Computed values

Q: What does r2SCAN+rVV10 and r2SCAN give for InSbSe (Cm)?
A: The ⟨ħω_LO⟩ is 22 meV.

Task: estimate the DFT-r2SCAN result for ordered Mg0.75Cd0.25O (Pmmm).
Answer: ⟨ħω_LO⟩ 69 meV

Q: What does DFT-r2SCAN give for AgNa2As (Cmcm)?
A: The ⟨ħω_LO⟩ is 21 meV.

Q: What does DFT-r2SCAN give for GaBiTeO6 (P-31c)?
A: The ⟨ħω_LO⟩ is 56 meV.

Q: What does r2SCAN+rVV10 and r2SCAN give for DyTlSe2 (R-3m)?
A: The ⟨ħω_LO⟩ is 20 meV.

Task: estimate the DFT-r2SCAN result for tetragonal inverse spinel magnesium orthostannate.
Answer: ⟨ħω_LO⟩ 80 meV

Task: estimate the DFT-r2SCAN result for Nd4B4O11F2 (C2/c).
Answer: ⟨ħω_LO⟩ 59 meV

Q: What does DFT-r2SCAN give for aluminum antimonate (AlSbO4) (I41md)?
A: The ⟨ħω_LO⟩ is 87 meV.

Task: estimate the r2SCAN+rVV10 and r2SCAN result for CuBr-IV (P4/nmm).
Answer: ⟨ħω_LO⟩ 14 meV

Q: What does r2SCAN+rVV10 and r2SCAN give for antimony trisulfide (Sb2S3) (P-1)?
A: The ⟨ħω_LO⟩ is 30 meV.

Q: What does DFT-r2SCAN give for GaCdON (Pca21)?
A: The ⟨ħω_LO⟩ is 63 meV.

Task: estimate the DFT-r2SCAN result for YNbRh2Bi2 (Pmn21).
Answer: ⟨ħω_LO⟩ 25 meV